- hydroxylated rutile SnO2(110), with 4.7 terminal OH and 4.7 bridging OH per nm², reaction O-H* + Sn(dmamp)2 → O-Sn(dmamp)* + Hdmamp (first ligand exchange; dmamp = 1-dimethylamino-2-methyl-2-propoxo), 1.29 nm² cell: transition-state theory on HSE06-D3(BJ)//r2SCAN+rVV10 (remark: r2SCAN+rVV10 missed its lab check on barriers; a lower path may exist; crowded by its periodic images; its electronic state is in doubt; sensitive to the slab's thickness) common logarithm of the rate constant in s⁻¹ for the adsorbed reactant to cross the barrier at 100 °C 5.2, common logarithm of the rate constant in s⁻¹ for the adsorbed reactant to cross the barrier at 200 °C 6.8, common logarithm of the rate constant in s⁻¹ for the adsorbed reactant to cross the barrier at 300 °C 7.9, common logarithm of the rate constant in s⁻¹ for the adsorbed reactant to cross the barrier at 400 °C 8.7
- aqueous-phase conversion of [Ga(H2O)6]³⁺ to [Ga(C6H19N4)(OH)(H2O)2]³⁺ by uptake of neutral C6H18N4 and loss of 3 H2O, ligand, in any protonation state: triethylenetetramine: LC-ωPBE-D3(BJ)/SMD//B3LYP-D4 with no outer waters (remark: the same calculation in ωB97M-V/SMD missed its lab check; the method's mean absolute error on like measurements is 10.4 log units) log K for binding at 25 °C 40.3
- bixbyite In2O3 [Ia-3], nearest-neighbor Ti_In–Si_In pair, charge +2, C1 symmetry, local vibrational mode: the 2nd highest of 5 found about its light atoms, mainly a stretch of O-Si: r²SCAN (remark: its lab check passed, but had no case like this) harmonic frequency 779 cm^-1, ω_harm (defect ²⁸Si → ³⁰Si) 771 cm^-1, harmonic wavenumber after ¹⁶O → ¹⁸O isotopic substitution of one oxygen atom 1.69 Å from the defect's silicon 759 cm^-1
- polar orthorhombic (Pca21) HfO2 with Ca on 6.25% of the cation sites and compensating vacancies on 3.12% of the O sites, (001) film at -2% biaxial strain, one quasi-random Hf30Ca2O62 cell, uniform polarization reversal through the tetragonal structure: HSE06 on r2SCAN+rVV10 geometries calculated energy gap (at the transition state) 5.4 eV
- amorphous indium-zinc oxide (1:5 In:Zn), In atom (neighbours O at 2.11, 2.12 and 2.18 Å; nearest metal Zn at 2.85 Å; 1.72 Å from the defect) with the most spin in its sphere at an O vacancy with one H 2.7 Å away (charge 0; as H on metal; the missing O was bonded to 1 In and 2 Zn; the metals nearest to the vacant site are In at 1.7 Å, Zn at 2.2 Å, Zn at 2.5 Å, Zn at 2.6 Å and Zn at 3.1 Å): r²SCAN (remark: a learned potential made the glass; this form is never the stable one in HSE06) s-like net spin within the atom's PAW radius 0.132 electrons, p spin population ρ_p inside the atom's PAW sphere 0.100 electrons, d-projected spin population within the atomic PAW sphere -0.001 electrons
- amorphous In-Ga-Zn-O (In:Ga:Zn = 1:2:1), O atom (bonded to 2 In, 1 Ga and 1 Zn; 2.73 Å from the defect) at an O vacancy (charge 0; the missing O was bonded to 1 In and 2 Ga; nearest metals Ga at 1.5 Å, Ga at 1.6 Å, In at 2.3 Å, Zn at 2.9 Å and Zn at 2.9 Å): LAK on r2SCAN geometries (remark: such values missed their lab check; a learned potential made the glass) electric quadrupole coupling constant C_Q of the O-17 nucleus 2.40 MHz
- amorphous In-Ga-Zn oxide (In:Ga:Zn = 3:1:2), In atom (bonded to 6 O; 3.92 Å from the defect) (the higher in coupling of 2 such) at interstitial H (charge -1; as H on metal; nearest metals Zn at 1.7 Å, In at 1.9 Å, In at 2.2 Å, In at 2.8 Å and In at 3.2 Å): HSE06 on r2SCAN geometries (remark: such values missed their lab check, which had only other elements; a learned potential made the glass; usually not the lowest form at this charge) indium-115 quadrupolar coupling C_Q 165 MHz
- amorphous In-Ga-Zn-O (In:Ga:Zn = 1:4:1), Zn atom (bonded to 4 O; 2.70 Å from the defect) at interstitial H (charge -1; as a hydroxyl; nearest metals Ga at 2.5 Å, Zn at 2.7 Å, In at 2.7 Å, Ga at 3.0 Å and In at 3.0 Å): r²SCAN (remark: not checked against measurements; a learned potential made the glass; it may ionize in a larger cell; metals trap two of the electrons, and in HSE06 such forms are almost never as stable as charge +1; includes a lasting rearrangement of the glass; without the cell's charged background, about 0.2 eV higher per unit of positive charge; with the core hole its sign may differ) initial-state chemical shift of the Zn 1s binding energy from its mean in the defect-free film -0.01 eV, initial-state Zn 1s core-level binding energy shift relative to the same atom in the defect-free structure -0.09 eV
- the aqueous conversion of [Ce(C2H7O7P2)(H2O)7]³⁺ (tricapped trigonal prismatic, singlet, ligand bound by 2 phosphoryl O, protonated at alcohol O and phosphoryl O ×3) to [Ce(C2H7O7P2)(H2O)8]³⁺ (capped square antiprismatic, singlet, ligand bound by 1 phosphoryl O, protonated at alcohol O and phosphoryl O ×3), balanced by liquid water; ligand, in any protonation state: 1-hydroxyethane-1,1-diphosphonate: LC-ωPBE-D3(BJ)/SMD//B3LYP-D4 with no outer waters (remark: not checked against measurements) standard Gibbs energy difference (products − reactants) at 25 °C 27.5 kJ mol⁻¹
- α-cristobalite SiO2(101) with 4.9 single silanols per nm², band of the Si-O stretch of OH bonded to Si (2 modes per cell) at the reacting site before the step Hf-O-H* + SiCl4 → Hf-O-SiCl3* + HCl (earlier: HfCl4 binds at O-H and loses Cl as HCl, then H2O replaces the grafted group's Cl with OH, releasing HCl (three times)), 1.6 nm² cell: r2SCAN+rVV10 (remark: such values missed their lab check in r2SCAN+rVV10) ω_harm (intensity-weighted mean) 949 cm^-1, harmonic wavenumber after deuteration (H → D) 956 cm^-1
- vacuum-separated Hf0.5Zr0.5O2 (001) slab containing 6 cation planes and constructed from the non-centrosymmetric orthorhombic structure (space group Pca2_1), polar c axis, alternate Hf and Zr layers, 1 × 2 in-plane cell, OH⁻/H⁺ passivation (2 of each, OH⁻ on the positive face, H⁺ on the negative face), 1 Zn-for-Hf substitution and 1 O vacancy per 53 Å² cell, dopants in the outermost cation plane at the negative face: LDA on r2SCAN+rVV10 geometries (remark: the same calculation in r2SCAN+rVV10 missed its lab check; includes a lasting rearrangement of the host; the doped film is only metastable with the dopants in the middle; includes a rearrangement of a face with the dopants in the middle) E_seg, energy with the dopant at the segregated site minus that with it at the film center -1.607 eV per Zn
- a single Mg adatom on Mo(100): RPBE (remark: the same calculation in r2SCAN+rVV10 missed its lab check on metal adatoms; the program warned about an electronic state) atomic adsorption energy with respect to the isolated atom (negative means binding) -1.831 eV